formula & symmetry & theory & result \\
\hline
sodium lutetium sulfide & No. 164 & DFT (r2SCAN) & net spin moment 0.00 Bohr magnetons per atom \\
BeHF & P21/c & hybrid DFT (HSE06) & theoretical minimum direct energy gap 7.46 eV \\